DFT results

SOGGA predicts that BiCdRbBr3Cl3 (P1) (remark: doubtful) has an electron effective mass m* of 0.92 m0.

r2SCAN+D3(BJ) predicts that SnTiZrS6 (P3m1) (remark: doubtful) has an electron effective mass m* of 0.97 m0.

SCAN+rVV10 gives MgHgO2 (R-3m) an electron effective mass m* of 0.41 m0.

r2SCAN+rVV10 gives Ta2PbO6 (P4/mmm) (remark: doubtful) an electron effective mass m* of 0.47 m0.

LDA gives AlNaCs2Br6 (Fm-3m) an electron effective mass m* of 0.31 m0.

optPBE-vdW predicts that GaInAg2SSe3 (P1) (remark: doubtful: the gap is so narrow that the bands may be inverted) has an electron effective mass m* of 0.05 m0.

HISS gives PbGeO4 (P-421m) an electron effective mass m* of 0.22 m0.

rVV10 gives SrGe2BrCl5 (Cm) (remark: doubtful) an electron effective mass m* of 0.72 m0.

HSE06 predicts that Zn2MgCaSr2N4 (Amm2) has an electron effective mass m* of 0.27 m0.

r²SCAN gives Ca6HfS8 (Fm-3m) an electron effective mass m* of 0.57 m0.

TM predicts that Ag2PbSiTe4 (I-42m) (remark: doubtful) has an electron effective mass m* of 0.79 m0.

PBEsol gives SnCaLi2Te2Se2 (Fmm2) (remark: doubtful) an electron effective mass m* of 0.43 m0.

rev-vdW-DF2 predicts that Ag3TaSSe3 (R3m) has an electron effective mass m* of 0.41 m0.

r²SCAN predicts that MgY2GeO6 (R-3) has an electron effective mass m* of 0.93 m0.

r²SCAN gives HgCdMg2Se4 (I-4) an electron effective mass m* of 0.16 m0.

optB88-vdW gives PtGeS (P213) an electron effective mass m* of 0.34 m0.

HSE06 predicts that Be2CuInTe4 (I-42m) has an electron effective mass m* of 0.33 m0.

PBEsol gives Al6NP4As (P3m1) (remark: doubtful: the gap is so narrow that the bands may be inverted) an electron effective mass m* of 0.20 m0.

BEEF-vdW gives Bi2Ag2O2SSe (P4mm) an electron effective mass m* of 0.21 m0.

PBEsol gives AlInCuLiTe4 (I-4) an electron effective mass m* of 0.14 m0.

r²SCAN predicts that GaAgCsFrCl6 (F-43m) has an electron effective mass m* of 0.29 m0.

HSE06 gives TiBa2OS3 (Immm) an electron effective mass m* of 0.89 m0.

PBEsol predicts that HfTi2FeOs2Al6 (Imm2) (remark: doubtful) has an electron effective mass m* of 0.36 m0.

AM05 gives Sn2Ge3S2Te3 (Cm) (remark: doubtful) an electron effective mass m* of 0.19 m0.

PBEsol gives SnAu2SSe2 (Cmc21) an electron effective mass m* of 0.40 m0.

PBEsol predicts that CdPbSrO2Br2 (Cm) has an electron effective mass m* of 0.74 m0.

HSE06 gives Zn5Se3Te2 (Imm2) an electron effective mass m* of 0.12 m0.

HLE17 gives NaPCO (R-3) (remark: doubtful) an electron effective mass m* of 2.08 m0.

MN15-L gives Sn2Mg2SSe3 (Pmm2) an electron effective mass m* of 0.27 m0.

GAM gives Ta3Li2NaO6 (Cm) (remark: doubtful) an electron effective mass m* of 1.18 m0.

r2SCAN+D3(BJ)-ATM gives Ba4P2S (Cmce) an electron effective mass m* of 0.27 m0.

LDA gives Pb4ZnS2Te3 (R3m) an electron effective mass m* of 0.56 m0.